DFT results

Zr₃SnO₈ (P4̄3m, no. 215)
functional: HSE
theoretical minimum direct band gap: 5.83 eV

gadolinium titanium tantalate (P312, no. 149)
functional: HSE
theoretical minimum direct band gap: 5.11 eV
theoretical band gap including spin-orbit coupling: 5.08 eV

Pd₅AgP (P4/mmm, no. 123)
functional: r²SCAN
imaginary part of the interband dielectric function averaged over 800–2500 nm: 34.7
mean absorption cross section per unit volume of a small sphere in water at wavelengths from 700 to 1350 nm: 5.1 μm² per μm³
mean absorption cross section per unit volume of a small sphere in water at wavelengths from 400 to 700 nm: 17.7 μm² per μm³

antiperovskite Mn3ZnN (Pm-3m)
functional: r²SCAN
modulus of rigidity: 79 GPa
Young's modulus (Y): 197 GPa

Tl₆ZnCl₈ (Fm3̄m, no. 225)
functional: HSE
theoretical band gap: 3.58 eV

Cu₂MgSiSe₂S₂ (C2, no. 5)
functional: r²SCAN+rVV10
total magnetic moment per atom: 0.00 μ_B/atom

calcium hafnate (Cmcm, no. 63)
functional: r²SCAN
E_f: -3.59 eV per atom
expt.: CaHfO3 (Pnma): formation enthalpy = -433 kcal/mol (298 K)

1T-zirconium ditelluride
functional: r²SCAN+rVV10
spectral width of the hyperbolic region: 0.01 eV
CIELAB chroma C*ab: 20
color coordinate L*: 66.4
redness (a*): 12
b* value: 16
lowest plasma energy ħω_p over all polarisations: 1.10 eV

Ta₃SiN (Cmcm, no. 63)
functional: r²SCAN
ωp,mid/ωp,max (principal values): 0.63
solar-weighted absorptance of a planar surface: 39 %
visible light transmittance of a film 10 nm thick: 22 %
plasmonic quality factor −ε1/ε2 at 532 nm: 0.00
reflectance at 532 nm: 51 %
difference in %R between polarizations (λ = 532 nm): 11 points

Nd₄ZnTe₃ (Cmmm, no. 65)
functional: r²SCAN+rVV10
remark: 4f moments left out
total magnetic moment per atom: 0.00 μ_B/atom

lanthanum bismuthide (Fm3̄m, no. 225)
functional: r²SCAN
modulus of rigidity: 30 GPa
Young's modulus (Y): 75 GPa

KHf₃Te₆ (C2/m, no. 12)
functional: r²SCAN
calculated density: 6.02 g/cm³
decomposition energy (negative if stable): -11 meV/atom
atomization energy per atom: 4.43 eV per atom
electronic density of states at the Fermi level N(EF): 0.35 per eV per atom

CuPt-ordered Ga₀.₅Al₀.₅As (R3m, no. 160)
functional: r²SCAN
calculated density: 4.49 g/cm³
decomposition energy (negative if stable): 3 meV/atom
atomization energy per atom: 3.57 eV per atom

CaThNb₂O₈ (C2, no. 5)
functional: r²SCAN
E_f: -3.39 eV per atom

wurtsalt ZnZrN₂ (P3m1, no. 156), (101̄3) facet
functional: r²SCAN
remark: may be polar
surface energy γ: 1.64 J m⁻²

LuAuS₂ (P6₃/mmc, no. 194), temperature: 300
functional: Boltzmann equation in PBEsol
directionally averaged lattice thermal conductivity κl at 300 K from the phonon BTE with PBEsol force constants: 2.12 W/(m K)
lattice thermal conductivity along the least conductive direction at 300 K (BTE, PBEsol): 1.97 W/(m K)
PBEsol-BTE phonon thermal conductivity anisotropy factor (maximum/minimum) at T = 300 K: 1.22
PBEsol-BTE average phonon linewidth normalized by frequency at 300 K: 3.97 %
coherence fraction κC/κL at 300 K (PBEsol, BTE): 5.24 %

CuNb₂CS₂ (P3m1, no. 156)
functional: anisotropic Eliashberg theory in r²SCAN
Tc (anisotropic Eliashberg, r2SCAN, any SOC correction included): 3.2 K

K₂Nb₅O₉ (P4/mmm, no. 123)
functional: r²SCAN
E_f: -2.56 eV per atom

LuWO4 (P2/c)
functional: r²SCAN+U
lowest optical phonon frequency: 105 1/cm

AgCuZnSnTe4 (I-4)
functional: r²SCAN
calculated density: 5.92 g/cm³
decomposition energy (negative if stable): 5 meV/atom
atomization energy per atom: 2.84 eV per atom

ZrV₃O₉ (Cc, no. 9)
functional: r²SCAN+U
theoretical band gap: 0.60 eV

InSbSe (Pm, no. 6), (102) facet
functional: r²SCAN+rVV10
remark: may be polar
surface energy γ: 0.33 J m⁻²

ScAlCO (R3̄m, no. 166), temperature: 300, grain: 1
functional: HSE
BTE-calculated κ_latt in the direction of easiest heat flow at 300 K (DFT-HSE06): 20.71 W/(m K)
mean lattice contribution to the thermal conductivity at 300 K with all elements monoisotopic (Boltzmann equation, HSE06): 19.67 W/(m K)
τ_4ph⁻¹/τ_tot⁻¹ for heat-carrying phonons at T = 300 K (HSE06, Boltzmann equation): 4.4 %
MFP below which phonons contribute 50% of κ_lat at 300 K (HSE06, BTE): 56.1 nm
aa component of the lattice thermal conductivity tensor at 300 K (phonon Boltzmann equation, DFT-HSE06): 20.71 W/(m K)
lattice contribution to the thermal conductivity along b at 300 K (Boltzmann transport, HSE06 hybrid functional): 20.71 W/(m K)

La₂Al₂Ge₃ (C2/m, no. 12), (101̄) facet
functional: r²SCAN+rVV10
electron work function: 3.44 eV